Calculated properties

crystal	symmetry	system	functional	WF [eV]
(11-20)-oriented RuNiAl6 surface	P-6m2	8.4 Å slab	PBE	4.62